Computed values

| Compound | Method | E − E(Pa-3) [meV per atom] |
|---|---|---|
| carbon dioxide phase III | r2SCAN+D3(BJ) | 8.32 |